Relaxed structures from a DFT study of the gas-phase ligand exchange GaF3 + Ga(CH3)3 → Ga(CH3)F2 + Ga(CH3)2F

They can include metastable forms and fragments. Learned potentials proposed many of the starting structures.

The products' complex (3 C, 3 F, 2 Ga and 9 H atoms, singlet), relaxed in ωB97X-D3(BJ):
17
pbc="F F F"
Ga -0.983 -0.447 1.374
F -1.726 0.985 2.077
F -1.186 -0.154 -0.501
F 0.798 0.136 1.013
Ga 0.549 0.744 -0.861
C -1.163 -2.281 1.964
H -2.216 -2.593 1.927
H -0.806 -2.385 2.999
H -0.573 -2.945 1.317
C 1.565 -0.503 -1.956
H 2.637 -0.252 -1.948
H 1.446 -1.527 -1.574
H 1.219 -0.481 -3.001
C 0.169 2.644 -0.731
H -0.32 3.015 -1.645
H 1.091 3.225 -0.576
H -0.504 2.818 0.123
